At the r²SCAN-L level, Pt10CdIn (space group Cmmm) (under biaxial strain of +1.6% in the (001) plane) shows a DOS within ~0.4 eV of E_F of 0.856 states/eV per atom.
According to rev-vdW-DF2, Zn2Al2S2Se3 (space group P-3m1) has a B_0 of 42 GPa.
According to DFT (LDA), PbMn2S6 (space group P-31m) (remark: not the ground state) has a magnetization M of 0.50 μB/atom.
According to OFR2, YLuCr2O8 (space group I-4m2) (spins antiparallel between neighbouring (001) planes) has a magnetization M of 0.00 μB/atom.
According to DFT (r2SCAN), In3BNAs3 (space group Cm) has a volume of 21.5 A^3/atom.
According to DFT (r2SCAN), Rb3SbF6 (space group R3) (under biaxial strain of +1% in the (0001) plane) (remark: doubtful) has a hole eff. mass (directional harmonic avg.) of 6.617 m_0.
According to SevenNet-0 (machine-learned potential), Sr5Cu (space group P4/mmm) has a B_0 of 14 GPa.
According to WC, MnPt7Si2 (space group I4/mmm) (uniaxial strain ∥ [001]: -3%) has a computed E_g of 0.00 eV.
According to HLE17, AlWTiHf2N5 (space group Imm2) (+1% uniaxial strain along [010]) has a DOS within ~0.2 eV of E_F of 0.441 states/eV per atom.
At the MS1 level, Sr2TaNbN2O4 (space group I4) shows a computed E_g of 1.76 eV.
According to RPA@r²SCAN, Bi2AsTe (space group R-3m) has a ΔH_f of 0.00 eV atom⁻¹.
According to DFT (LDA), Zr4Ir7Ge6 (space group Im-3m) (on the lattice of Zr4Co7Ge6) has a DOS within ~0.4 eV of E_F of 0.243 states/eV per atom.
At the DFT (r2SCAN) level, LaYO3 (space group R3) shows a ΔH_f of -3.79 eV atom⁻¹.
According to DFT-PBEsol, Co2Al3 (space group P-3m1) has a DOS within ~0.2 eV of E_F of 0.786 states/eV per atom.
At the PET-OMAD-S (machine-learned potential) level, YPdAl5 (space group P4/mmm) shows a ΔH_f of -0.53 eV atom⁻¹.
According to sX-LDA, Zn4Cd6SeSTe8 (space group P1) ((001) biaxial strain, ε_∥ = +1%, ε_⊥ = 0) has a computed minimum vertical band gap of 1.264 eV.